Calculations on the (110) surface of HfNi2Te3 (C2/m) (11.2 Å film) with HSE12 yield a WF of 5.1 eV.
With GGA-PBEsol, we obtain for Ba₃In₂Bi₄(010) surface (C2/m) (d_slab = 7.4 Å) a specific surface energy of 0.5 J/m².
With GGA-PBEsol, we obtain for VCr (Fd-3m) an average volume per atom of 12 Å3/atom.
Calculations on VPtS2Se2 (C2/m) with r²SCAN yield a D(E) averaged from about 0.4 eV below to about 0.4 eV above E_F of 0.345 states/eV per atom, a spin polarisation of the electronic states near the Fermi level of 58.28 % and a largest atomic spin magnetic moment of 1.272 Bohr magnetons.
Calculations on neutral Co on the Ni site in ScCo₂NiC (P4/mmm) (simulation box of 30 atoms) with r²SCAN yield an average outward relaxation of the first-neighbor shell around the defect of -0.002 Å and a maximum host-atom displacement of 0.021 Å.
Calculations on WMo₃C₄ (Pmn2₁) with GGA-PBEsol yield a formation enthalpy of -0.2 eV/atom.
With HSE, we obtain for PdCr2Te4 (I41/amd) a D(E) averaged from about 0.4 eV below to about 0.4 eV above E_F of 0.414 states/eV per atom, a spin polarisation of the electronic states near the Fermi level of -18.78 % and a largest atomic spin magnetic moment of 3.304 Bohr magnetons.
Calculations on In₃Ga₂As₅ (C2) with MACE-MPA-0 (machine-learned potential) yield a B_0 of 55 GPa.
Calculations on the (111) surface of CrRh3 (Pm-3m) (8.6 Å film) with r2SCAN+rVV10 yield a net spin moment of 0.6 μB per atom.
Calculations on a neutral vacancy on the Mn sublattice in Cs₂TlMnCl₆ (Fm3̄m) (40 atoms per supercell, pure elements as reference) with GGA-PBEsol yield a formation energy of 3.3 eV.
Calculations on SnGePb₆ (P4̄2m) with r²SCAN yield an average volume per atom of 39 Å3/atom.
With r²SCAN, we obtain for Mn substituting for Cr in ScCrO4 (Cmcm) (1 in 6) a cell length a of 5.623 Å, a lattice parameter b of 8.345 Å, a length of lattice vector c of 6.552 Å, a doped-site bond distance d_avg, averaged over the 4 nearest neighbours of 1.687 Å and an atomic volume change ΔΩ/Ω_0 of -0.858 %.
Calculations on Sc₃Ir₂Zn (P4/mmm) with r²SCAN (remark: doubtful) yield a D(E) averaged from about 0.2 eV below to about 0.2 eV above E_F of 0.275 states/eV per atom.
Calculations on CaIrGaAl(112̄0) surface (R3m) (d_slab = 17.1 Å) with vdW-DF-cx (remark: doubtful: it includes the strain energy of another functional's geometry) yield a specific surface energy of 1.5 J/m².
With r²SCAN, we obtain for PdPtNi₂Ge₂ (P2₁/m) a D(E) averaged from about 0.4 eV below to about 0.4 eV above E_F of 0.231 states/eV per atom.
Calculations on a neutral H interstitial in Hf3ZrN2 (C2/m) (36-atom cell, from the pure elements) with PET-MAD-S 1.6 (machine-learned potential) yield a formation energy of -0.7 eV.
Calculations on the (100) surface of Au2Zn2In (P4/mbm) (7.8 Å film) with r2SCAN+SOC yield a specific surface energy of 0.7 J/m².
With r²SCAN, we obtain for S replacing C (site 6 of 7) in 21R-SiC (R3m) (14.3% S substitution) a cell length a of 3.089 Å, a length of lattice vector c of 56.85 Å, a doped-site bond distance d_avg, averaged over the 4 nearest neighbours of 2.355 Å and an atomic volume change ΔΩ/Ω_0 of 8.232 %.
With SevenNet-l3i5 (machine-learned potential), we obtain for Nb3Pd2 (I4/mmm) a formation enthalpy of -0.2 eV/atom.
With GGA-PBEsol, we obtain for Bi replacing Ge in Sr₃GeO (Imma) (sublattice concentration 1/8) a substitutional energy of -0.6 eV.
Calculations on ZrPdNiSn(110) surface (F4̄3m) (d_slab = 4.5 Å) with SevenNet-0 (machine-learned potential) yield a specific surface energy of 1.0 J/m².
With GGA-PBEsol, we obtain for Y5Pd4Ga (P4/mmm) a D(E) averaged from about 0.2 eV below to about 0.2 eV above E_F of 0.599 states/eV per atom, a VRH shear modulus G of 34.68 GPa, a Hill Young's modulus E_H of 92.53 GPa, a stiffness matrix element C11 of 143.3 GPa, a stiffness matrix element C12 of 65.46 GPa and a stiffness matrix element C13 of 74.09 GPa.
Calculations on a thin film exposing the (001) face of Sc₂TaNbGe₂ (thickness ≈ 15 Å, Ti substituted for the outermost Sc) with optB86b-vdW yield a D(E) averaged from about 0.2 eV below to about 0.2 eV above E_F of 1.093 states/eV per atom, a spin polarisation of the electronic states near the Fermi level of 14.19 % and a largest atomic spin magnetic moment of 0.450 Bohr magnetons.
With r²SCAN, we obtain for SnCSi₈ (Cm) a calculated density of 3.126 g/cm^3, a mean distance to the closest neighbouring atom of 2.205 Å, a cell length a of 19.77 Å, a lattice parameter b of 3.741 Å, a length of lattice vector c of 5.296 Å and a conventional-cell β of 105.4 deg.
With r2SCAN+D3(BJ)-ATM, we obtain for a sheet of SbSeCl (C2/m) (4 layers) (remark: doubtful) an electron band mass of 0.30 mₑ.
Calculations on Sn substituting for Ga in Ti2GaN (P63/mmc) (1 in 8) with PET-OMAD-S (machine-learned potential) yield a substitutional energy of 0.2 eV.
Calculations on Au₂Ag₈In (C2/m) with AM05 (remark: doubtful: it includes the strain energy of another functional's geometry) yield a formation enthalpy of 0.0 eV/atom.
With r²SCAN, we obtain for BaIn₃Bi₂ (C2/m) a θ_D from elastic constants of 123.8 K.
Calculations on Au₂Ag₇(101̄0) surface (P6̄2m) (d_slab = 13.7 Å) with HSE12s yield a computed energy gap of 0.0 eV.
With GGA-PBEsol, we obtain for Ge replacing Si in beta-ZrSi (sublattice concentration 1/12) a D(E) averaged from about 0.4 eV below to about 0.4 eV above E_F of 0.337 states/eV per atom.
With HSE, we obtain for Al₆Sb₅As (P6̄2m) (remark: doubtful: it includes the strain energy of another functional's geometry) a formation enthalpy of -0.1 eV/atom.
With MACE-MPA-0 (machine-learned potential), we obtain for Y₃CuGa₂Al₃(101̄0) surface (P6̄2m) (d_slab = 6.0 Å) a specific surface energy of 1.2 J/m².